Computed values

Sc2Ge2S5 (P-3m1, #164) by GLLB-SC → hole effective mass (harmonic mean over directions) 0.440 m_e
wurtzite CdTe(11-20) surface (P6_3mc, #186), film 11.5 angstroms in thickness by LDA → IP 5.5 eV; vs lab value: CdTe (phase not stated): ionisation energy 5.78 eV (p-type, quoted as hole affinity)